With r²SCAN with HSE06 band edges, we obtain for a vanadium interstitial in VMg2N3 (space group Cmc21) (growth conditions giving the lowest defect formation energy) (remark: further charges may be stable) an E_form (E_F at midgap) of 2.02 eV.
With HSE06, we obtain for a disordered solid solution of CuGa0.5Al0.5Te2 (space group I-42d) an E_c(k) − E_VBM at zone-boundary k = (0.5, 0.5, 0) of 1.81 eV and a separation between the VBM and the conduction-band edge close to wave vector (0.06, 0, 1) of 1.94 eV.